Al<sub>4</sub>Ni<sub>3</sub>Pt (P4/mmm, no. 123), (100) biaxial strain, ε<sub>∥</sub> = +2%, ε<sub>⊥</sub> = 0; DFT (PBE); DOS within ~0.2 eV of E<sub>F</sub> 0.414 states/eV per atom; E(ε) − E(0) 10.31 meV atom⁻¹; avg. in-plane stress (+ = tension) 6.215 GPa